r2SCAN+rVV10 run on a 5-atom Nb cluster on Al(111) (remark: this method missed its lab check; reactions weren't searched for, so a lower one may exist) finished: ΔE (surface-bond-breaking vs lowest-energy intact configuration) = -2.22 eV
r2SCAN+rVV10 run on cluster of 4 W atoms on a MoTe2 monolayer (remark: this method missed its lab check; reactions weren't searched for, so a lower one may exist) finished: ΔE (surface-bond-breaking vs lowest-energy intact configuration) = -9.77 eV
r2SCAN+rVV10 run on a 6-atom Pd cluster on bare Si(100), with buckled dimers (p(2×2)) (remark: this method missed its lab check; reactions weren't searched for, so a lower one may exist) finished: ΔE (surface-bond-breaking vs lowest-energy intact configuration) = -0.95 eV
r2SCAN+rVV10 run on Ti_3/m-HfO2(-111) (clean surface) (remark: this method missed its lab check; reactions weren't searched for, so a lower one may exist) finished: ΔE (surface-bond-breaking vs lowest-energy intact configuration) = 0.07 eV
r2SCAN+rVV10 run on 2-atom Ru cluster on TiN(111) capped by 1 ML NH occupying the N sites of the following layer (remark: an idealized termination; this method missed its lab check; reactions weren't searched for, so a lower one may exist) finished: ΔE (surface-bond-breaking vs lowest-energy intact configuration) = -2.80 eV